Q: What does HSE06 give for monoclinic MgMnCrS₄ (space group C2/c)?
A: The calculated band gap is 0.80 eV.

Q: What does HSE06 give for monoclinic VFe₄Ga (space group C2/m)?
A: The calculated band gap is 0.00 eV.

Q: What does HSE06 give for Pa2CCl2 (space group R-3m)?
A: The calculated band gap is 0.00 eV.

Task: estimate the HSE06 result for cubic Cs₂TlCrBr₆ (space group Fm-3m).
Answer: calculated band gap 2.55 eV

Q: What does HSE06 give for Ti5CO2N2 (space group R-3m)?
A: The calculated band gap is 0.00 eV.

Task: estimate the r2SCAN result for monoclinic Mg₃In₄Sn₂ (space group C2/c).
Answer: calculated band gap 0.00 eV

Task: estimate the HSE06 result for FeCrO4F (space group C2/c).
Answer: calculated band gap 3.23 eV

Task: estimate the HSE06 result for orthorhombic Ba₂CoO₄ (space group Cmcm).
Answer: calculated band gap 3.14 eV

Q: What does r2SCAN give for tetragonal ZrMn₃Pt₁₂ (space group P4/mmm)?
A: The calculated band gap is 0.00 eV.

Q: What does HSE06 give for monoclinic PSe (space group C2/m)?
A: The calculated band gap is 1.40 eV.

Task: estimate the r2SCAN+rVV10 result for C32H28Ag2F2N2O4 (space group P-1).
Answer: calculated band gap 2.42 eV

Task: estimate the r2SCAN+rVV10 result for tetragonal YbCl₃ (space group P4₂/mnm).
Answer: calculated band gap 0.46 eV